[rev-vdW-DF2//r²SCAN+rVV10] α-cristobalite SiO2(101) with 4.9 single silanols per nm², reaction O-H* + Ru(tmm)(CO)3 → O-Ru(CO)3(tmm·H)* (Ru(tmm)(CO)3 = tricarbonyl(trimethylenemethane)ruthenium), 1.63 nm² cell (remark: r2SCAN+rVV10 missed its lab check on barriers; the saddle may be that of another motion): ΔE‡ (from the adsorbed state) = 1.10 eV, ETS relative to the separated reactants = 0.60 eV
[r²SCAN+rVV10] clean TiN(100) surface, reaction C4H10O3P* + H2O → BuPO3H2 + OH* at a full inhibitor layer of butylphosphonic acid (bound by BuPO3H2 → PC4H10O3* + ½ H2; 5.6 per nm²), 1.78 nm² supercell (remark: this method missed its lab check on layers' densities and losses; a higher saddle may lie on the way; its electronic state is in doubt): ΔE‡ (from the adsorbed state) = 1.65 eV
[HSE06-D3(BJ)//r²SCAN+rVV10] aminated m-HfO2(001) (3.8 μ-NH2 and 3.8 μ-OH per nm²), reaction N-H* + HfCl4 → N-HfCl3* + HCl, 1.06 nm² supercell (remark: r2SCAN+rVV10 missed its lab check on barriers; the slab has a lower form): ΔE‡ (from the adsorbed state) = 1.47 eV, ETS relative to the separated reactants = -1.18 eV
[HSE06-D3(BJ)//r²SCAN+rVV10] amorphous Si3N4 with 4.3 NH2 and 4.3 NH per 100 Å² of surface, reaction N-H* + CCTBA → N-Co2(CO)6(C6H10·H)* (with further changes of bonds; CCTBA = dicobalt hexacarbonyl tert-butylacetylene), 1.16 nm² supercell (remark: r2SCAN+rVV10 missed its lab check on barriers; a higher saddle may lie on the way; a lower path may exist; a lower, reacted state exists; its edge-sharing tetrahedra may be unusually reactive; one patch of a glass that a learned potential made; the slab has a lower form): ΔE‡ (from the adsorbed state) = 2.23 eV